Relaxed structures from a DFT study of an ordered monolayer of the thiol C8H18S (R-SH → RS* + H*, R = octyl, H* on a surface anion) on bare monoclinic ZrO2(001)

They can include metastable forms, forms that only their symmetry keeps from distorting, and reference structures, such as a clean host or a free molecule. Many lattices were held, and may come from another functional. Learned potentials proposed many of the starting structures, and made any amorphous part.

A slab (8 C, 18 H, 16 O, 1 S and 8 Zr atoms), relaxed in rev-vdW-DF2 with the first 6 atoms held:
51
Lattice="5.1277 0 0 0 5.2321 0 0 0 42" pbc="T T F"
O 4.068 3.734 1
O 1.314 1.067 1.239
Zr 2.827 5.001 1.897
Zr 0.121 2.426 2.085
O 1.55 3.726 2.686
O 3.697 1.302 2.989
O 3.974 3.99 3.596
O 0.913 1.597 4.016
Zr 2.521 2.821 4.502
Zr 4.81 0.21 4.841
O 1.277 4.203 5.323
O 3.242 1.295 5.766
O 3.666 3.861 6.206
O 0.464 0.95 6.767
Zr 2.122 4.981 7.152
Zr 4.409 2.408 7.542
O 0.92 3.566 7.976
O 2.836 1.294 8.429
O 3.271 3.95 8.861
O 5.122 1.762 9.553
Zr 1.764 2.756 9.898
Zr 3.924 0.191 10.129
O 0.659 4.482 10.617
O 2.42 1.197 10.981
H 1.28 5.202 10.958
H 4.779 2.118 11.851
S 3.113 3.867 12.099
C 4.425 2.742 12.69
H 0.152 3.376 12.978
H 0.454 0.424 13.453
H 3.165 1.198 13.536
C 3.999 1.85 13.848
C 0.062 1.006 14.311
H 0.889 1.676 14.615
H 3.631 2.475 14.683
H 1.407 3.957 15.068
H 4.075 4.578 15.134
C 4.867 0.048 15.455
C 0.971 4.507 15.927
H 1.75 5.227 16.243
H 4.44 0.615 16.307
H 2.419 2.282 16.733
H 5.076 2.782 16.745
C 0.692 3.534 17.07
C 1.947 2.822 17.575
H 2.685 3.577 17.902
H 0.219 4.079 17.911
H 0.942 1.073 18.409
C 1.664 1.847 18.718
H 2.58 1.335 19.054
H 1.235 2.373 19.587

A slab (8 C, 18 H, 16 O, 1 S and 8 Zr atoms), relaxed in rev-vdW-DF2 with the first 6 atoms held:
51
Lattice="5.1277 0 0 0 5.2321 0 0 0 42" pbc="T T F"
O 4.068 3.734 1
O 1.314 1.067 1.239
Zr 2.827 5.001 1.897
Zr 0.121 2.426 2.085
O 1.55 3.726 2.686
O 3.697 1.302 2.989
O 3.974 3.99 3.595
O 0.913 1.6 4.014
Zr 2.518 2.828 4.502
Zr 4.812 0.212 4.84
O 1.282 4.217 5.308
O 3.237 1.299 5.78
O 3.663 3.862 6.207
O 0.464 0.953 6.753
Zr 2.127 4.995 7.149
Zr 4.376 2.379 7.542
O 0.91 3.564 7.943
O 2.845 1.252 8.466
O 3.269 3.924 8.859
O 0.033 1.711 9.503
Zr 1.664 2.899 9.87
Zr 4.033 0.129 10.115
O 0.563 4.364 10.571
O 2.51 1.321 11.043
H 2.357 1.206 12.001
H 4.738 2.263 11.983
S 3.088 4.016 12.185
C 4.425 2.929 12.807
H 0.166 3.568 13.036
H 0.48 0.652 13.623
H 3.197 1.416 13.796
C 4.044 2.091 14.023
C 0.113 1.255 14.48
H 0.943 1.933 14.757
H 3.703 2.75 14.842
H 1.493 4.239 15.241
H 4.157 4.832 15.353
C 4.948 0.315 15.648
C 1.069 4.791 16.103
H 1.845 0.292 16.397
H 4.535 0.892 16.499
H 2.564 2.598 16.899
H 0.086 3.06 16.96
C 0.825 3.826 17.262
C 2.101 3.138 17.747
H 2.835 3.907 18.053
H 0.363 4.372 18.108
H 1.149 1.375 18.611
C 1.858 2.168 18.902
H 2.79 1.68 19.228
H 1.43 2.691 19.773

A slab (8 C, 18 H, 16 O, 1 S and 8 Zr atoms), relaxed in rev-vdW-DF2 with the first 6 atoms held:
51
Lattice="5.1277 0 0 0 5.2321 0 0 0 42" pbc="T T F"
O 4.068 3.734 1
O 1.314 1.067 1.239
Zr 2.827 5.001 1.897
Zr 0.121 2.426 2.085
O 1.55 3.726 2.686
O 3.697 1.302 2.989
O 3.976 3.989 3.597
O 0.909 1.607 4.018
Zr 2.518 2.83 4.503
Zr 4.814 0.212 4.84
O 1.295 4.232 5.293
O 3.234 1.297 5.791
O 3.663 3.854 6.214
O 0.457 0.939 6.752
Zr 2.128 4.995 7.152
Zr 4.358 2.361 7.544
O 0.924 3.528 7.888
O 2.829 1.243 8.483
O 3.283 3.934 8.894
O 0.066 1.661 9.471
Zr 1.644 2.879 9.798
Zr 4.03 0.147 10.191
O 0.609 4.365 10.541
O 2.765 1.632 11.099
H 3.064 2.19 11.874
S 3.47 4.226 12.435
H 1.368 0.164 12.505
C 1.997 4.929 13.272
H 1.424 4.082 13.684
H 3.03 1.47 13.988
H 0.558 1.889 14.079
C 2.339 0.696 14.373
C 1.07 1.361 14.91
H 2.881 0.187 15.192
H 0.358 0.582 15.245
H 2.053 3.111 15.731
H 4.698 3.555 15.678
C 1.321 2.345 16.052
C 0.039 3.025 16.531
H 4.438 2.251 16.84
H 1.797 1.813 16.901
H 3.585 5.153 17.348
H 0.957 4.8 17.368
C 0.256 4.004 17.685
C 4.089 4.641 18.19
H 0.755 3.481 18.524
H 3.394 3.845 18.517
H 4.979 1.221 19.017
C 4.314 0.4 19.331
H 3.368 0.847 19.675
H 4.786 5.136 20.196

A slab (16 C, 36 H, 48 O, 2 S and 24 Zr atoms), relaxed in rev-vdW-DF2 with the first 18 atoms held:
126
Lattice="-10.2553 5.2321 0 -5.1277 -5.2321 0 0 0 42" pbc="T T F"
O -11.315 -1.499 1
O -6.187 -1.498 1
O -11.315 3.734 1
O -14.069 1.067 1.239
O -8.942 1.067 1.239
O -3.814 1.067 1.239
Zr -12.556 -0.231 1.897
Zr -7.429 -0.231 1.897
Zr -2.301 -0.231 1.897
Zr -5.007 -2.806 2.085
Zr -10.134 2.426 2.085
Zr -5.007 2.426 2.085
O -8.705 -1.506 2.686
O -3.577 -1.506 2.686
O -8.705 3.726 2.686
O -6.558 -3.93 2.989
O -11.686 1.302 2.989
O -6.558 1.302 2.989
O -11.41 -1.24 3.586
O -6.288 -1.247 3.605
O -11.408 3.982 3.597
O -4.2 -3.665 4
O -9.323 1.576 3.982
O -4.209 1.592 4.008
Zr -7.746 -2.403 4.514
Zr -2.603 -2.428 4.496
Zr -7.729 2.813 4.493
Zr -5.444 -5.028 4.844
Zr -10.563 0.219 4.835
Zr -5.435 0.21 4.833
O -3.865 -1.059 5.318
O -8.997 -1.039 5.359
O -9.009 4.149 5.363
O -7.002 1.283 5.748
O -7.019 -3.95 5.77
O -12.146 1.273 5.764
O -11.711 -1.376 6.169
O -6.626 -1.388 6.23
O -1.473 -1.385 6.204
O -4.656 -4.258 6.737
O -4.65 0.96 6.739
O -9.734 1.061 6.699
Zr -13.241 -0.245 7.126
Zr -3.044 -0.316 7.153
Zr -8.102 -0.174 7.156
Zr -5.945 -2.899 7.533
Zr -5.776 2.453 7.542
Zr -10.959 2.438 7.583
O -4.339 -1.684 7.957
O -9.352 -1.497 8.049
O -9.402 3.721 8.135
O -7.53 -3.962 8.408
O -12.535 1.279 8.419
O -7.389 1.377 8.411
O -12.062 -1.269 8.751
O -1.925 -1.321 8.843
O -6.945 -1.238 8.952
O -10.116 1.633 9.435
O -5.186 -3.713 9.547
O -5.02 1.77 9.483
Zr -8.405 2.71 9.745
Zr -3.438 -2.601 9.774
Zr -8.64 -2.126 10.031
Zr -5.824 0.028 10.145
Zr -11.439 0.19 10.156
Zr -1.633 0.353 10.175
O -4.024 -0.821 10.561
O -9.85 -0.833 10.861
O -7.407 1.293 10.985
O -12.629 1.554 11.045
O -7.829 -3.608 11.14
O -12.767 -1.185 11.203
H -13.446 -0.827 11.824
S -10.469 4.159 11.772
H -7.444 1.345 11.961
H -5.342 -2.995 12.054
S -6.705 -1.001 12.287
H -10.028 1.464 12.364
H -12.195 2.817 12.815
C -5.489 -2.245 12.851
H -4.535 -1.711 12.989
C -11.185 3.122 13.117
H -9.607 -0.65 13.344
C -10.308 1.895 13.346
H -11.907 0.482 13.648
H -4.394 -4.455 13.797
H -9.353 2.2 13.82
H -6.794 -3.585 13.918
H -9.317 -3.029 13.938
H -11.243 3.754 14.015
C -5.907 -2.962 14.129
H -11.569 -1.945 14.216
C -10.979 0.791 14.167
C -10.048 -0.412 14.329
C -4.761 -3.84 14.641
H -3.687 -0.222 14.623
H -6.019 0.749 14.837
H -3.909 -3.202 14.949
C -9.734 -2.843 14.947
H -6.212 -2.226 14.896
C -10.716 -1.674 14.873
H -9.199 -0.135 14.984
H -8.927 4.17 15.09
H -11.294 1.18 15.154
H -0.993 -0.027 15.525
C -5.196 1.09 15.495
H -8.872 -2.544 15.577
C -4.14 -0.011 15.608
C -5.16 -4.774 15.784
H -11.147 -1.481 15.874
H -4.56 -0.952 15.995
H -8.441 1.984 16.112
C -9.243 4.606 16.058
H -3.326 0.296 16.286
H -13.459 -0.172 16.491
H -5.646 1.277 16.488
H -10.691 3.081 16.542
H -5.36 -4.193 16.705
C -9.746 3.48 16.962
C -8.747 2.332 17.116
H -10.208 0.745 17.435
H -7.826 2.709 17.596
C -9.304 1.155 17.915
H -8.572 0.337 17.999
H -10.006 3.884 17.959
H -9.582 1.464 18.936

A slab (16 C, 36 H, 48 O, 2 S and 24 Zr atoms), relaxed in rev-vdW-DF2 with the first 18 atoms held:
126
Lattice="-10.2553 5.2321 0 -5.1277 -5.2321 0 0 0 42" pbc="T T F"
O -11.315 -1.499 1
O -6.187 -1.498 1
O -11.315 3.734 1
O -14.069 1.067 1.239
O -8.942 1.067 1.239
O -3.814 1.067 1.239
Zr -12.556 -0.231 1.897
Zr -7.429 -0.231 1.897
Zr -2.301 -0.231 1.897
Zr -5.007 -2.806 2.085
Zr -10.134 2.426 2.085
Zr -5.007 2.426 2.085
O -8.705 -1.506 2.686
O -3.577 -1.506 2.686
O -8.705 3.726 2.686
O -6.558 -3.93 2.989
O -11.686 1.302 2.989
O -6.558 1.302 2.989
O -11.407 -1.257 3.598
O -6.297 -1.241 3.625
O -11.416 3.988 3.594
O -4.209 -3.639 3.996
O -9.305 1.553 3.976
O -4.198 1.576 3.989
Zr -7.748 -2.417 4.523
Zr -2.628 -2.395 4.497
Zr -7.735 2.813 4.508
Zr -5.454 -5.006 4.828
Zr -10.555 0.205 4.823
Zr -5.438 0.224 4.846
O -9.001 4.19 5.316
O -9.033 -1.119 5.421
O -3.883 -1.041 5.358
O -12.108 1.305 5.722
O -7.006 -3.928 5.765
O -6.992 1.292 5.773
O -11.733 -1.364 6.219
O -1.492 -1.339 6.193
O -6.613 -1.365 6.275
O -4.643 -4.232 6.715
O -9.716 1.041 6.659
O -4.581 1.055 6.722
Zr -13.283 -0.24 7.132
Zr -8.154 -0.243 7.196
Zr -3.01 -0.239 7.193
Zr -10.987 2.409 7.446
Zr -5.838 -2.832 7.577
Zr -5.82 2.415 7.571
O -4.189 -1.677 8.025
O -9.426 3.656 7.974
O -9.588 -1.3 8.257
O -12.531 1.322 8.328
O -7.346 1.25 8.412
O -7.336 -3.985 8.453
O -12.193 -1.357 8.847
O -7.037 -1.306 8.949
O -1.811 -1.339 8.88
O -10.122 1.578 9.36
O -4.961 1.631 9.429
O -4.997 -3.597 9.565
Zr -3.257 -2.607 9.84
Zr -10.985 -0.121 9.909
Zr -8.607 2.825 9.852
Zr -8.442 -2.487 10.076
Zr -1.076 0.079 10.189
Zr -6.297 0.272 10.161
O -4.422 -0.837 10.567
O -9.574 4.321 10.766
O -12.66 0.769 10.864
O -9.815 -1.221 10.954
H -3.812 -0.173 10.991
H -13.455 0.155 11.015
O -2.528 1.174 11.047
O -7.457 1.682 11.004
H -10.555 1.948 11.825
H -5.398 -2.891 11.928
S -2.076 -1.642 12.051
S -7.137 -1.211 12.164
C -11.016 2.478 12.676
C -5.817 -2.329 12.78
H -9.937 0.123 13.089
H -10.232 3.125 13.1
H -5.005 -1.695 13.169
H -12.415 0.957 13.264
H -4.82 -4.792 13.431
H -7.169 -3.878 13.44
C -11.533 1.462 13.688
C -6.328 -3.292 13.845
H -9.604 -2.188 13.759
H -11.889 -1.201 14.026
C -10.462 0.414 14.018
C -5.213 -4.233 14.307
H -4.257 0.542 14.278
C -11.042 -0.852 14.649
H -11.878 1.984 14.599
H -4.36 -3.639 14.69
H -6.719 -2.721 14.705
H -9.684 0.849 14.673
H -6.406 1.694 14.745
C -10.026 -1.989 14.763
H -1.36 -0.615 14.975
H -9.191 3.826 14.952
C -4.545 0.77 15.323
C -5.503 1.96 15.331
H -9.172 -1.667 15.392
C -0.528 -0.003 15.374
H -6.106 -0.737 15.487
H -11.471 -0.624 15.644
H -3.608 1.044 15.841
C -9.644 4.32 15.835
H -4.481 -1.342 15.911
C -5.153 -0.471 15.975
H -6.068 -4.688 16.244
H -13.965 -0.292 16.272
H -8.446 1.919 16.299
H -5.85 2.143 16.366
H -10.889 2.649 16.414
C -10.061 3.246 16.84
H -5.368 -0.29 17.042
C -8.913 2.309 17.221
H -10.107 0.521 17.582
H -8.125 2.89 17.735
H -10.469 3.724 17.751
C -9.354 1.14 18.1
H -8.507 0.487 18.36
H -9.806 1.494 19.041

A slab (16 C, 36 H, 48 O, 2 S and 24 Zr atoms), relaxed in rev-vdW-DF2 with the first 18 atoms held:
126
Lattice="-10.2553 5.2321 0 -5.1277 -5.2321 0 0 0 42" pbc="T T F"
O -11.315 -1.499 1
O -6.187 -1.498 1
O -11.315 3.734 1
O -14.069 1.067 1.239
O -8.942 1.067 1.239
O -3.814 1.067 1.239
Zr -12.556 -0.231 1.897
Zr -7.429 -0.231 1.897
Zr -2.301 -0.231 1.897
Zr -5.007 -2.806 2.085
Zr -10.134 2.426 2.085
Zr -5.007 2.426 2.085
O -8.705 -1.506 2.686
O -3.577 -1.506 2.686
O -8.705 3.726 2.686
O -6.558 -3.93 2.989
O -11.686 1.302 2.989
O -6.558 1.302 2.989
O -11.407 -1.256 3.593
O -6.291 -1.245 3.624
O -11.421 3.993 3.604
O -4.209 -3.639 3.994
O -9.311 1.567 3.978
O -4.196 1.571 3.991
Zr -7.741 -2.422 4.523
Zr -2.632 -2.393 4.506
Zr -7.736 2.82 4.5
Zr -5.459 -4.997 4.836
Zr -10.553 0.208 4.817
Zr -5.431 0.215 4.848
O -8.995 4.205 5.305
O -9.006 -1.084 5.374
O -3.89 -1.059 5.377
O -12.114 1.306 5.742
O -7.013 -3.931 5.773
O -6.991 1.297 5.773
O -11.728 -1.364 6.205
O -1.498 -1.343 6.214
O -6.603 -1.369 6.282
O -4.626 -4.197 6.715
O -9.727 1.016 6.659
O -4.594 1.037 6.719
Zr -13.281 -0.24 7.123
Zr -8.135 -0.24 7.171
Zr -3.017 -0.236 7.215
Zr -10.996 2.388 7.456
Zr -5.833 2.409 7.539
Zr -5.827 -2.83 7.622
O -9.424 3.64 7.927
O -4.245 -1.58 8.119
O -9.458 -1.492 8.111
O -12.527 1.286 8.385
O -7.362 1.272 8.425
O -7.306 -4.027 8.476
O -12.18 -1.311 8.839
O -1.813 -1.38 8.917
O -7.065 -1.256 8.98
O -10.1 1.547 9.32
O -4.954 1.604 9.44
O -4.971 -3.622 9.525
Zr -8.601 2.819 9.802
Zr -3.297 -2.542 9.957
Zr -8.65 -2.258 9.998
Zr -11.339 0.16 10.014
Zr -1.014 0.059 10.144
Zr -6.338 0.326 10.172
O -9.637 4.249 10.682
O -9.998 -1.072 10.843
O -4.63 -0.981 10.764
O -7.571 -3.83 11.045
O -12.654 1.205 11.008
O -7.451 1.736 11.032
H -4.503 -0.954 11.738
H -7.494 -3.692 12.012
S -2.094 -1.262 12.172
S -7.247 -1.147 12.174
H -10.818 2.102 12.259
H -8.802 0.606 12.753
C -11.066 2.922 12.953
H -10.176 3.561 13.05
H -9.129 -3.092 13.19
H -10.393 -1.061 13.335
C -8.379 -0.247 13.304
H -12.211 0.48 13.531
C -9.481 -1.109 13.951
H -4.953 0.02 14.023
H -13.495 1.6 13.977
H -7.711 0.162 14.079
C -9.137 -2.583 14.174
C -12.504 1.224 14.293
C -11.474 2.356 14.308
H -8.113 -2.687 14.579
H -5.665 -2.205 14.83
H -10.546 1.965 14.765
H -6.028 2.111 14.757
H -7.943 3.833 14.817
H -9.728 -0.644 14.925
C -4.74 0.391 15.046
H -11.816 3.177 14.967
C -4.989 1.9 15.078
H -3.663 0.194 15.215
H -9.346 4.686 15.48
C -13.403 -0.764 15.663
C -12.594 0.534 15.657
H -4.293 -2.173 15.942
C -5.37 -1.933 15.862
H -6.634 -0.178 15.944
C -5.559 -0.426 16.045
H -11.566 0.3 15.997
H -8.529 1.76 16.088
H -4.901 2.279 16.115
H -13.004 1.233 16.411
H -6.027 -3.853 16.681
H -7.237 -2.552 16.811
C -6.157 -2.774 16.866
H -9.917 2.495 16.9
C -8.827 2.334 16.986
C -8.112 3.685 16.969
H -5.279 -0.137 17.077
H -7.031 3.52 17.146
H -8.468 4.302 17.816
H -5.83 -2.57 17.9
H -9.061 0.544 18.222
C -8.53 1.51 18.238
H -7.452 1.298 18.325
H -8.839 2.047 19.15
